Computed values

[DFT (r2SCAN)] amorphous InGaZnO4 of low density (5.53 g/cm³), O atom (bonded to 3 In and 1 Ga; 3.15 Å from the defect) at interstitial H (charge +1; as a hydroxyl; nearest metals In at 2.7 Å, In at 2.7 Å, Ga at 2.9 Å, In at 3.6 Å and Ga at 4.0 Å) (remark: not checked against measurements; a learned potential made the glass; without the cell's charged background, about 0.2 eV higher per unit of positive charge; with the core hole its sign may differ): initial-state O 1s core-level binding energy shift relative to the O average in the defect-free film = 0.02 eV, initial-state O 1s core-level binding energy shift relative to the same atom in the defect-free structure = -0.07 eV